[HSE06+D3] orthorhombic CTe2 (No. 60) (remark: without LO-TO splitting): top zone-centre optical mode = 1147 1/cm
[PET-OMAD-S+D3(BJ) (machine-learned potential)] Hf2SnSSe5 (P3m1) (remark: without LO-TO splitting): top zone-centre optical mode = 294 1/cm